MAX-phase Zr2InN, under uniaxial strain of +1.5% in the [0001] direction, other dimensions fixed / r²SCAN+SOC / density of states within about 0.2 eV of the Fermi level: 0.404 states/eV per atom / energy relative to the unstrained cell: 2.841 meV/atom / uniaxial stress, positive in tension: 3.356 GPa